Relaxed structures from a DFT study of the etch step (*Ge)2(*SiH)Ge• + CCl4(g) → (*Ge)2(*SiH)GeCl + CCl3(g) (the dangling bond taking Cl from CCl4) on Si0.5Ge0.5(100)-(2×1), with one H on each dimer atom

They can include metastable forms, forms that only their symmetry keeps from distorting, and reference structures, such as a clean host or a free molecule. Many lattices were held, and may come from another functional. Learned potentials proposed many of the starting structures, and made any amorphous part.

A slab (1 C, 4 Cl, 28 Ge, 23 H and 28 Si atoms, net moment 1 μB), relaxed in r2SCAN+rVV10 with the first 32 atoms held:
84
Lattice="11.0667 0 0 0 11.0667 0 0 0 27.5" pbc="T T F"
H 3.598 0.842 6.015
H 9.121 0.841 6.005
H 4.704 1.916 6.021
H 10.257 1.954 6.036
H 0.807 3.582 6.037
H 6.372 3.599 6.016
H 1.93 4.685 6.029
H 7.483 4.721 6.046
H 9.133 6.326 6.044
H 3.584 6.371 6
H 4.724 7.489 6.036
H 10.237 7.505 6.044
H 0.831 9.102 6.049
H 6.342 9.119 6.042
H 1.928 10.234 6.016
H 7.467 10.225 6.018
Ge 2.767 0 6.959
Ge 8.3 0 6.959
Si 0 2.767 6.959
Ge 5.533 2.767 6.959
Ge 2.767 5.533 6.959
Si 8.3 5.533 6.959
Si 0 8.3 6.959
Si 5.533 8.3 6.959
Si 1.383 1.383 8.343
Ge 6.917 1.383 8.343
Si 4.15 4.15 8.343
Ge 9.683 4.15 8.343
Si 1.383 6.917 8.343
Si 6.917 6.917 8.343
Ge 4.15 9.683 8.343
Ge 9.683 9.683 8.343
Si 2.723 2.809 9.672
Si 0.051 5.514 9.705
Ge 5.532 5.535 9.727
Ge 2.752 8.28 9.746
Si 8.255 8.301 9.688
Si 5.549 11.049 9.718
Ge 11.065 0.046 9.764
Ge 8.334 2.739 9.793
Ge 4.114 1.384 10.989
Ge 9.663 6.9 10.993
Si 1.365 4.125 11.132
Si 6.934 4.163 11.068
Si 1.394 9.703 11.066
Si 9.717 1.397 11.238
Ge 4.159 6.92 11.231
Ge 6.906 9.667 11.172
Ge 5.528 2.786 12.377
Si 8.269 5.543 12.368
Ge 11.044 8.331 12.376
Si 2.767 11.055 12.364
Si 0.044 2.758 12.58
Ge 2.719 5.49 12.62
Si 5.535 8.312 12.649
Ge 8.343 11.054 12.646
Si 1.458 1.282 13.829
Si 6.981 6.844 13.847
Si 4.079 9.777 13.846
Ge 6.828 1.427 13.939
Ge 9.643 4.229 13.856
Ge 1.281 6.987 13.935
Si 9.777 9.611 13.939
Ge 4.212 4.081 13.964
Si 4.995 0.449 15.124
Si 6.052 5.094 15.116
Si 10.523 6.046 15.143
Ge 8.792 7.774 15.133
Ge 2.262 8.876 15.135
Si 0.509 10.596 15.088
Ge 3.256 2.171 15.162
Ge 7.767 3.33 15.153
H 5.359 0.031 16.509
H 5.712 5.507 16.508
H 10.866 5.643 16.537
H 0.186 11.014 16.48
H 2.82 2.51 16.605
H 8.345 8.12 16.569
H 2.668 8.532 16.586
Cl 8.764 1.738 17.669
Cl 9.141 10.091 18.648
C 9.333 0.734 19.06
Cl 11.036 1.089 19.376
Cl 8.366 1.118 20.488

A slab (1 C, 4 Cl, 28 Ge, 23 H and 28 Si atoms, net moment 1 μB), relaxed in r2SCAN+rVV10 with the first 32 atoms held:
84
Lattice="11.0667 0 0 0 11.0667 0 0 0 27.5" pbc="T T F"
H 3.598 0.842 6.015
H 9.121 0.841 6.005
H 4.704 1.916 6.021
H 10.257 1.954 6.036
H 0.807 3.582 6.037
H 6.372 3.599 6.016
H 1.93 4.685 6.029
H 7.483 4.721 6.046
H 9.133 6.326 6.044
H 3.584 6.371 6
H 4.724 7.489 6.036
H 10.237 7.505 6.044
H 0.831 9.102 6.049
H 6.342 9.119 6.042
H 1.928 10.234 6.016
H 7.467 10.225 6.018
Ge 2.767 0 6.959
Ge 8.3 0 6.959
Si 0 2.767 6.959
Ge 5.533 2.767 6.959
Ge 2.767 5.533 6.959
Si 8.3 5.533 6.959
Si 0 8.3 6.959
Si 5.533 8.3 6.959
Si 1.383 1.383 8.343
Ge 6.917 1.383 8.343
Si 4.15 4.15 8.343
Ge 9.683 4.15 8.343
Si 1.383 6.917 8.343
Si 6.917 6.917 8.343
Ge 4.15 9.683 8.343
Ge 9.683 9.683 8.343
Si 2.723 2.809 9.672
Si 0.052 5.513 9.705
Ge 5.533 5.534 9.726
Ge 2.753 8.28 9.747
Si 8.255 8.301 9.688
Si 5.55 11.048 9.718
Ge -0.001 0.045 9.764
Ge 8.334 2.739 9.793
Ge 4.114 1.383 10.989
Ge 9.666 6.901 10.994
Si 1.367 4.125 11.133
Si 6.935 4.163 11.068
Si 1.395 9.703 11.067
Si 9.717 1.396 11.238
Ge 4.16 6.919 11.232
Ge 6.905 9.665 11.173
Ge 5.527 2.788 12.377
Si 8.27 5.544 12.367
Ge 11.046 8.331 12.379
Si 2.769 11.054 12.366
Si 0.046 2.757 12.579
Ge 2.72 5.49 12.621
Ge 8.344 11.052 12.646
Si 5.535 8.31 12.651
Si 1.459 1.282 13.828
Si 6.983 6.844 13.85
Si 4.08 9.775 13.849
Ge 6.826 1.425 13.937
Ge 9.645 4.23 13.853
Ge 1.283 6.985 13.939
Si 9.778 9.611 13.943
Ge 4.21 4.08 13.968
Si 4.994 0.449 15.127
Ge 7.764 3.331 15.143
Si 6.051 5.095 15.12
Si 10.525 6.043 15.147
Ge 8.795 7.773 15.136
Ge 2.263 8.875 15.137
Si 0.511 10.597 15.087
Ge 3.254 2.17 15.166
H 5.359 0.034 16.512
H 5.721 5.502 16.516
H 10.862 5.637 16.542
H 0.193 11.02 16.479
H 2.817 2.509 16.609
H 8.347 8.115 16.574
H 2.666 8.534 16.589
Cl 8.785 1.776 17.604
Cl 9.144 10.125 18.582
C 9.35 0.766 18.997
Cl 11.055 1.109 19.312
Cl 8.384 1.157 20.422

A slab (1 C, 4 Cl, 28 Ge, 23 H and 28 Si atoms, net moment 1 μB), relaxed in r2SCAN+rVV10 with the first 32 atoms held:
84
Lattice="11.0667 0 0 0 11.0667 0 0 0 27.5" pbc="T T F"
H 3.598 0.842 6.015
H 9.121 0.841 6.005
H 4.704 1.916 6.021
H 10.257 1.954 6.036
H 0.807 3.582 6.037
H 6.372 3.599 6.016
H 1.93 4.685 6.029
H 7.483 4.721 6.046
H 9.133 6.326 6.044
H 3.584 6.371 6
H 4.724 7.489 6.036
H 10.237 7.505 6.044
H 0.831 9.102 6.049
H 6.342 9.119 6.042
H 1.928 10.234 6.016
H 7.467 10.225 6.018
Ge 2.767 0 6.959
Ge 8.3 0 6.959
Si 0 2.767 6.959
Ge 5.533 2.767 6.959
Ge 2.767 5.533 6.959
Si 8.3 5.533 6.959
Si 0 8.3 6.959
Si 5.533 8.3 6.959
Si 1.383 1.383 8.343
Ge 6.917 1.383 8.343
Si 4.15 4.15 8.343
Ge 9.683 4.15 8.343
Si 1.383 6.917 8.343
Si 6.917 6.917 8.343
Ge 4.15 9.683 8.343
Ge 9.683 9.683 8.343
Si 2.725 2.808 9.672
Si 0.054 5.513 9.705
Ge 5.532 5.534 9.726
Ge 2.752 8.28 9.747
Si 8.255 8.301 9.687
Si 5.551 11.047 9.718
Ge -0.001 0.044 9.765
Ge 8.334 2.738 9.792
Ge 4.115 1.383 10.989
Ge 9.666 6.903 10.99
Si 1.369 4.125 11.132
Si 6.933 4.162 11.066
Si 1.395 9.702 11.07
Si 9.717 1.396 11.238
Ge 4.159 6.92 11.231
Ge 6.906 9.663 11.173
Ge 5.531 2.777 12.377
Si 8.274 5.545 12.359
Ge 11.045 8.329 12.381
Si 2.77 11.054 12.367
Si 0.048 2.757 12.577
Ge 2.721 5.49 12.623
Ge 8.346 11.047 12.644
Si 5.533 8.311 12.651
Si 1.459 1.282 13.829
Ge 9.655 4.244 13.842
Si 6.984 6.841 13.844
Ge 6.815 1.404 13.938
Ge 1.28 6.983 13.941
Si 9.778 9.609 13.946
Si 4.078 9.775 13.852
Ge 4.212 4.074 13.965
Si 4.986 0.445 15.141
Ge 7.758 3.337 15.095
Si 6.045 5.099 15.12
Ge 8.791 7.768 15.136
Ge 2.258 8.876 15.14
Si 0.508 10.6 15.092
Ge 3.25 2.172 15.171
Si 10.524 6.043 15.159
H 5.352 0.028 16.524
H 5.751 5.476 16.532
H 0.188 11.03 16.48
H 2.811 2.516 16.61
H 10.863 5.635 16.55
H 8.332 8.098 16.572
H 2.664 8.533 16.591
Cl 8.352 2.877 17.158
Cl 8.762 10.294 18.193
C 9.215 0.522 19.212
Cl 10.885 0.782 19.441
Cl 8.181 0.882 20.518

A slab (1 C, 4 Cl, 28 Ge, 23 H and 28 Si atoms, net moment 1 μB), relaxed in r2SCAN+rVV10 with the first 32 atoms held:
84
Lattice="11.0667 0 0 0 11.0667 0 0 0 27.5" pbc="T T F"
H 3.598 0.842 6.015
H 9.121 0.841 6.005
H 4.704 1.916 6.021
H 10.257 1.954 6.036
H 0.807 3.582 6.037
H 6.372 3.599 6.016
H 1.93 4.685 6.029
H 7.483 4.721 6.046
H 9.133 6.326 6.044
H 3.584 6.371 6
H 4.724 7.489 6.036
H 10.237 7.505 6.044
H 0.831 9.102 6.049
H 6.342 9.119 6.042
H 1.928 10.234 6.016
H 7.467 10.225 6.018
Ge 2.767 0 6.959
Ge 8.3 0 6.959
Si 0 2.767 6.959
Ge 5.533 2.767 6.959
Ge 2.767 5.533 6.959
Si 8.3 5.533 6.959
Si 0 8.3 6.959
Si 5.533 8.3 6.959
Si 1.383 1.383 8.343
Ge 6.917 1.383 8.343
Si 4.15 4.15 8.343
Ge 9.683 4.15 8.343
Si 1.383 6.917 8.343
Si 6.917 6.917 8.343
Ge 4.15 9.683 8.343
Ge 9.683 9.683 8.343
Si 2.725 2.807 9.673
Si 0.054 5.512 9.705
Ge 5.531 5.535 9.726
Ge 2.751 8.282 9.748
Si 8.255 8.301 9.688
Si 5.551 11.047 9.719
Ge -0.001 0.044 9.765
Ge 8.334 2.738 9.791
Ge 4.112 1.381 10.993
Ge 9.669 6.906 10.991
Si 1.369 4.124 11.133
Si 6.933 4.162 11.064
Si 1.395 9.705 11.071
Si 9.717 1.396 11.238
Ge 4.158 6.922 11.23
Ge 6.904 9.663 11.174
Ge 5.53 2.778 12.376
Si 8.273 5.548 12.355
Ge 11.046 8.333 12.384
Si 2.766 11.055 12.375
Si 0.046 2.756 12.578
Ge 2.72 5.492 12.621
Ge 8.345 11.049 12.646
Si 5.531 8.312 12.652
Si 1.453 1.282 13.839
Ge 9.655 4.248 13.838
Si 6.981 6.842 13.84
Ge 6.813 1.407 13.941
Ge 1.282 6.985 13.943
Si 9.775 9.61 13.95
Si 4.078 9.777 13.859
Ge 4.209 4.077 13.961
Si 4.983 0.45 15.147
Ge 7.754 3.347 15.09
Si 6.04 5.104 15.115
Ge 8.788 7.764 15.133
Ge 2.258 8.876 15.147
Si 0.503 10.598 15.103
Ge 3.249 2.178 15.169
Si 10.524 6.044 15.157
H 5.342 0.038 16.534
H 5.753 5.478 16.529
H 0.175 11.018 16.494
H 2.822 2.534 16.61
H 10.856 5.642 16.552
H 8.328 8.08 16.571
H 2.664 8.531 16.597
Cl 8.346 2.921 17.159
Cl 8.449 10.336 18.04
C 8.803 0.504 19.166
Cl 10.445 0.735 19.568
Cl 7.647 0.813 20.379

A slab (1 C, 4 Cl, 28 Ge, 23 H and 28 Si atoms, net moment 1 μB), relaxed in r2SCAN+rVV10 with the first 32 atoms held:
84
Lattice="11.0667 0 0 0 11.0667 0 0 0 27.5" pbc="T T F"
H 3.598 0.842 6.015
H 9.121 0.841 6.005
H 4.704 1.916 6.021
H 10.257 1.954 6.036
H 0.807 3.582 6.037
H 6.372 3.599 6.016
H 1.93 4.685 6.029
H 7.483 4.721 6.046
H 9.133 6.326 6.044
H 3.584 6.371 6
H 4.724 7.489 6.036
H 10.237 7.505 6.044
H 0.831 9.102 6.049
H 6.342 9.119 6.042
H 1.928 10.234 6.016
H 7.467 10.225 6.018
Ge 2.767 0 6.959
Ge 8.3 0 6.959
Si 0 2.767 6.959
Ge 5.533 2.767 6.959
Ge 2.767 5.533 6.959
Si 8.3 5.533 6.959
Si 0 8.3 6.959
Si 5.533 8.3 6.959
Si 1.383 1.383 8.343
Ge 6.917 1.383 8.343
Si 4.15 4.15 8.343
Ge 9.683 4.15 8.343
Si 1.383 6.917 8.343
Si 6.917 6.917 8.343
Ge 4.15 9.683 8.343
Ge 9.683 9.683 8.343
Si 2.724 2.808 9.672
Si 0.054 5.512 9.705
Ge 5.532 5.535 9.726
Ge 2.753 8.28 9.747
Si 8.257 8.299 9.689
Si 5.552 11.046 9.717
Ge -0.001 0.045 9.764
Ge 8.334 2.738 9.792
Ge 4.113 1.38 10.988
Ge 9.668 6.9 10.994
Si 1.368 4.125 11.134
Si 6.935 4.163 11.067
Si 1.396 9.702 11.067
Si 9.719 1.397 11.237
Ge 4.161 6.92 11.231
Ge 6.907 9.663 11.173
Ge 5.527 2.786 12.374
Si 8.27 5.544 12.366
Ge 11.049 8.329 12.379
Si 2.769 11.053 12.366
Si 0.047 2.757 12.58
Ge 2.722 5.491 12.623
Ge 8.348 11.051 12.643
Si 5.537 8.31 12.651
Si 1.461 1.282 13.829
Si 4.083 9.775 13.848
Ge 6.828 1.422 13.932
Ge 9.646 4.231 13.852
Si 6.985 6.844 13.85
Ge 1.285 6.985 13.94
Si 9.782 9.61 13.941
Ge 4.214 4.08 13.967
Si 4.998 0.448 15.125
Ge 7.767 3.327 15.139
Si 6.056 5.091 15.118
Si 10.525 6.044 15.146
Ge 8.796 7.775 15.136
Ge 2.266 8.876 15.139
Si 0.513 10.596 15.087
Ge 3.258 2.17 15.164
H 5.369 0.034 16.51
H 5.726 5.494 16.515
H 10.862 5.634 16.54
H 0.19 11.019 16.478
H 2.822 2.509 16.608
H 8.347 8.118 16.573
H 2.67 8.534 16.591
Cl 8.803 1.757 17.598
Cl 9.184 10.124 18.626
C 9.402 0.773 18.997
Cl 0.048 1.122 19.261
Cl 8.475 1.198 20.439

A slab (1 C, 4 Cl, 28 Ge, 23 H and 28 Si atoms, net moment 1 μB), relaxed in r2SCAN+rVV10 with the first 32 atoms held:
84
Lattice="11.0667 0 0 0 11.0667 0 0 0 27.5" pbc="T T F"
H 3.598 0.842 6.015
H 9.121 0.841 6.005
H 4.704 1.916 6.021
H 10.257 1.954 6.036
H 0.807 3.582 6.037
H 6.372 3.599 6.016
H 1.93 4.685 6.029
H 7.483 4.721 6.046
H 9.133 6.326 6.044
H 3.584 6.371 6
H 4.724 7.489 6.036
H 10.237 7.505 6.044
H 0.831 9.102 6.049
H 6.342 9.119 6.042
H 1.928 10.234 6.016
H 7.467 10.225 6.018
Ge 2.767 0 6.959
Ge 8.3 0 6.959
Si 0 2.767 6.959
Ge 5.533 2.767 6.959
Ge 2.767 5.533 6.959
Si 8.3 5.533 6.959
Si 0 8.3 6.959
Si 5.533 8.3 6.959
Si 1.383 1.383 8.343
Ge 6.917 1.383 8.343
Si 4.15 4.15 8.343
Ge 9.683 4.15 8.343
Si 1.383 6.917 8.343
Si 6.917 6.917 8.343
Ge 4.15 9.683 8.343
Ge 9.683 9.683 8.343
Si 2.724 2.808 9.674
Si 0.054 5.51 9.705
Ge 5.532 5.534 9.727
Ge 2.755 8.28 9.746
Si 8.256 8.299 9.688
Si 5.549 11.047 9.718
Ge 11.065 0.046 9.763
Ge 8.333 2.741 9.792
Ge 4.114 1.382 10.994
Ge 9.666 6.897 10.99
Si 1.368 4.124 11.136
Si 6.936 4.165 11.07
Si 1.398 9.705 11.062
Si 9.719 1.4 11.236
Ge 4.16 6.919 11.231
Ge 6.903 9.662 11.172
Ge 5.529 2.79 12.381
Si 8.268 5.548 12.37
Ge 11.054 8.325 12.364
Si 2.762 11.057 12.369
Si 0.044 2.759 12.585
Ge 2.724 5.49 12.624
Ge 8.345 11.053 12.636
Si 5.533 8.309 12.653
Si 1.455 1.285 13.838
Si 4.076 9.775 13.847
Ge 6.83 1.421 13.938
Ge 9.642 4.233 13.856
Si 6.982 6.845 13.857
Ge 1.282 6.986 13.935
Si 9.781 9.606 13.914
Ge 4.215 4.081 13.973
Si 4.99 0.45 15.121
Si 6.062 5.085 15.125
Si 10.52 6.054 15.144
Ge 8.795 7.787 15.13
Ge 2.258 8.877 15.136
Si 0.498 10.591 15.079
Ge 3.253 2.174 15.169
Ge 7.775 3.319 15.157
H 5.358 0.033 16.506
H 5.731 5.49 16.522
H 10.865 5.668 16.54
H 0.137 10.987 16.468
H 2.83 2.513 16.614
H 8.369 8.165 16.567
H 2.655 8.541 16.592
Cl 10.034 2.756 17.521
Cl 1.18 4.105 18.833
C 0.056 2.743 18.943
Cl 0.968 1.228 18.988
Cl 10.147 2.89 20.411

A slab (1 C, 4 Cl, 28 Ge, 23 H and 28 Si atoms, net moment 1 μB), relaxed in r2SCAN+rVV10 with the first 32 atoms held:
84
Lattice="11.0667 0 0 0 11.0667 0 0 0 27.5" pbc="T T F"
H 3.598 0.842 6.015
H 9.121 0.841 6.005
H 4.704 1.916 6.021
H 10.257 1.954 6.036
H 0.807 3.582 6.037
H 6.372 3.599 6.016
H 1.93 4.685 6.029
H 7.483 4.721 6.046
H 9.133 6.326 6.044
H 3.584 6.371 6
H 4.724 7.489 6.036
H 10.237 7.505 6.044
H 0.831 9.102 6.049
H 6.342 9.119 6.042
H 1.928 10.234 6.016
H 7.467 10.225 6.018
Ge 2.767 0 6.959
Ge 8.3 0 6.959
Si 0 2.767 6.959
Ge 5.533 2.767 6.959
Ge 2.767 5.533 6.959
Si 8.3 5.533 6.959
Si 0 8.3 6.959
Si 5.533 8.3 6.959
Si 1.383 1.383 8.343
Ge 6.917 1.383 8.343
Si 4.15 4.15 8.343
Ge 9.683 4.15 8.343
Si 1.383 6.917 8.343
Si 6.917 6.917 8.343
Ge 4.15 9.683 8.343
Ge 9.683 9.683 8.343
Si 2.723 2.809 9.672
Si 0.052 5.512 9.706
Ge 5.533 5.534 9.726
Ge 2.754 8.28 9.747
Si 8.255 8.3 9.688
Si 5.549 11.048 9.719
Ge 11.065 0.045 9.763
Ge 8.334 2.74 9.793
Ge 4.112 1.384 10.99
Ge 9.665 6.9 10.994
Si 1.368 4.126 11.134
Si 6.935 4.164 11.07
Si 1.395 9.703 11.064
Si 9.718 1.397 11.237
Ge 4.161 6.92 11.232
Ge 6.905 9.664 11.173
Ge 5.528 2.786 12.376
Si 8.267 5.547 12.371
Ge 11.051 8.329 12.374
Si 2.764 11.056 12.366
Si 0.046 2.758 12.581
Ge 2.723 5.491 12.623
Ge 8.345 11.052 12.641
Si 5.536 8.309 12.653
Si 1.457 1.284 13.835
Si 4.078 9.777 13.844
Ge 6.829 1.423 13.935
Ge 9.647 4.233 13.852
Si 6.985 6.847 13.86
Ge 1.284 6.987 13.938
Si 9.782 9.61 13.932
Ge 4.216 4.081 13.968
Si 4.993 0.448 15.121
Ge 7.776 3.326 15.145
Si 6.06 5.087 15.123
Si 10.524 6.048 15.146
Ge 8.799 7.782 15.14
Ge 2.262 8.879 15.137
Si 0.503 10.597 15.092
Ge 3.259 2.172 15.166
H 5.343 0.025 16.506
H 5.731 5.482 16.524
H 10.862 5.638 16.54
H 0.159 11.012 16.483
H 2.84 2.507 16.615
H 8.377 8.15 16.579
H 2.671 8.532 16.587
Cl 8.08 1.516 17.665
Cl 7.248 10.03 18.798
C 8.062 0.494 19.152
Cl 9.725 0.179 19.661
Cl 7.191 1.355 20.425

A slab (1 C, 4 Cl, 28 Ge, 23 H and 28 Si atoms, net moment 1 μB), relaxed in r2SCAN+rVV10 with the first 32 atoms held:
84
Lattice="11.0667 0 0 0 11.0667 0 0 0 27.5" pbc="T T F"
H 3.598 0.842 6.015
H 9.121 0.841 6.005
H 4.704 1.916 6.021
H 10.257 1.954 6.036
H 0.807 3.582 6.037
H 6.372 3.599 6.016
H 1.93 4.685 6.029
H 7.483 4.721 6.046
H 9.133 6.326 6.044
H 3.584 6.371 6
H 4.724 7.489 6.036
H 10.237 7.505 6.044
H 0.831 9.102 6.049
H 6.342 9.119 6.042
H 1.928 10.234 6.016
H 7.467 10.225 6.018
Ge 2.767 0 6.959
Ge 8.3 0 6.959
Si 0 2.767 6.959
Ge 5.533 2.767 6.959
Ge 2.767 5.533 6.959
Si 8.3 5.533 6.959
Si 0 8.3 6.959
Si 5.533 8.3 6.959
Si 1.383 1.383 8.343
Ge 6.917 1.383 8.343
Si 4.15 4.15 8.343
Ge 9.683 4.15 8.343
Si 1.383 6.917 8.343
Si 6.917 6.917 8.343
Ge 4.15 9.683 8.343
Ge 9.683 9.683 8.343
Si 2.723 2.809 9.672
Si 0.053 5.512 9.705
Ge 5.532 5.536 9.724
Ge 2.753 8.281 9.747
Si 8.256 8.3 9.689
Si 5.551 11.047 9.717
Ge -0.001 0.045 9.764
Ge 8.334 2.739 9.791
Ge 4.11 1.379 10.988
Ge 9.668 6.902 10.993
Si 1.368 4.126 11.133
Si 6.934 4.163 11.063
Si 1.394 9.702 11.067
Si 9.718 1.396 11.236
Ge 4.16 6.921 11.23
Ge 6.904 9.664 11.173
Ge 5.524 2.787 12.371
Si 8.268 5.546 12.362
Ge 11.047 8.331 12.38
Si 2.765 11.053 12.368
Si 0.047 2.757 12.578
Ge 2.721 5.494 12.621
Ge 8.345 11.051 12.643
Si 5.534 8.311 12.652
Si 1.458 1.283 13.832
Ge 9.647 4.235 13.844
Si 6.984 6.846 13.847
Ge 6.824 1.425 13.928
Ge 1.286 6.989 13.94
Si 9.778 9.612 13.943
Si 4.079 9.776 13.851
Ge 4.212 4.081 13.964
Si 4.996 0.451 15.125
Ge 7.764 3.335 15.124
Si 6.051 5.096 15.115
Si 10.526 6.044 15.142
Ge 8.795 7.772 15.135
Ge 2.261 8.881 15.143
Si 0.506 10.601 15.093
Ge 3.256 2.173 15.164
H 5.366 0.036 16.509
H 5.722 5.499 16.513
H 10.859 5.627 16.535
H 0.178 11.024 16.484
H 2.824 2.515 16.607
H 8.349 8.111 16.574
H 2.666 8.536 16.594
Cl 8.654 1.821 17.542
Cl 8.965 10.171 18.563
C 9.157 0.813 18.977
Cl 10.846 1.156 19.362
Cl 8.127 1.219 20.35
